| compound | symmetry | case | method | remark | result |
|---|---|---|---|---|---|
| TaVP2O10 | P4mm | at 2 GPa | DD-RSH-CAM | - | calculated direct gap E_g,dir 4.651 eV; median photon energy hν for optical transitions 10.50 eV |
| W3ZrS7Te | P3m1 | - | DFT-LDA | doubtful: it includes the strain energy of another functional's geometry | ΔE_f -0.98 eV per atom |
| Ba-Cu-Ga compound BaCuGa2 | Cmcm | - | DFT (PBEsol) | - | ΔE_f -0.38 eV per atom |
| Ta-Co compound TaCo3 | I4/mmm | - | DFT (r2SCAN) | - | reflectance at 589 nm 59.69 %; real part of the complex refractive index at 589 nm 4.791; k (589 nm) 3.742; real part of the complex refractive index at 193 nm 1.247; k (193 nm) 2.537 |
| Ta-Mo compound TaMo2 | Fd-3m | - | SCAN | - | near-Fermi-level density of states (DOS, window half-width ≈ 0.2 eV) 0.982 states/eV per atom |
| Ta-Mn-Ag compound Ta3Mn2Ag | P4/mmm | - | hybrid DFT (HSE06) | - | V/N 15.4 Å³ per atom |
| ordered Cd0.125Mg0.875S0.625Se0.375 | P3m1 | - | SevenNet-0 (machine-learned potential) | - | G_Hill 18.00 GPa; E_Hill 48.19 GPa; elastic tensor component C11 75.26 GPa; elastic tensor component C12 40.33 GPa; elastic tensor component C13 32.52 GPa; elastic tensor component C33 87.37 GPa |
| Ti-Zn-Al compound TiZnAl | P63/mmc | +1% uniaxial strain along [1-100] | MS1 | doubtful | near-Fermi-level density of states (DOS, window half-width ≈ 0.2 eV) 0.481 states/eV per atom |
| La6SbBi5 | C2/m | -1.5% uniaxial strain along [100] | DFT (PBEsol) | - | calculated E_gap 0.00 eV |
| ordered Hf0.75Zr0.25PdGe | Cm | +0.5% uniaxial strain along [100] | DFT (PBEsol) | - | near-Fermi-level density of states (DOS, window half-width ≈ 0.4 eV) 0.268 states/eV per atom; strain energy per atom 0.215 meV per atom; axial stress under uniaxial loading (tensile positive) 0.837 GPa |
| HfPdNi2Si4 (hafnium palladium nickel silicide) | Pm | - | DFT (r2SCAN) | doubtful: it relaxed to a cell whose proportions differ from the given one's by over 8% | calculated E_gap 0.00 eV |
| MoN (molybdenum nitride) | P63/mmc | +0.8% uniaxial strain along [1-100] | r2SCAN+SOC | - | near-Fermi-level density of states (DOS, window half-width ≈ 0.2 eV) 0.361 states/eV per atom; strain energy per atom 1.035 meV per atom; axial stress under uniaxial loading (tensile positive) 4.195 GPa |
| C10H24P2O4 | C2/m | - | HSE06+D3(BJ) | - | calculated direct gap E_g,dir 5.067 eV |
| Ti-Mn-Co-Ga compound TiMnCoGa | F-43m | -2.4% biaxial strain in the (001) plane, other dimensions held | DFT (PBEsol) | - | net magnetization 0.23 μB/atom |
| Ba3Al2GeSi | C2/c | - | PET-OMat-S (machine-learned potential) | - | bulk modulus 33 GPa |
| Ga-Pb-Bi compound GaPbBi2 | Fm-3m | - | DFT (PBEsol) | doubtful | near-Fermi-level density of states (DOS, window half-width ≈ 0.2 eV) 0.659 states/eV per atom; mean Fermi speed 9.365 10⁵ m/s |